Simulation summary

At the TASK level, an O vacancy near the interface of the (001) face of monoclinic HfO<sub>2</sub> on amorphous SiO<sub>2</sub> (site with 1 Hf and 1 Si neighbors in amorphous SiO<sub>2</sub>, 0.6 Å away from interface 2) (remark: one site in one model; the same calculation in HSE06 missed its lab check) shows a Fermi level above the monoclinic HfO<sub>2</sub> VBM at which charge states 0 and -1 have equal formation energy of 4.81 eV and a Fermi level above the monoclinic HfO<sub>2</sub> VBM at which charge states -1 and -2 have equal formation energy of 5.46 eV.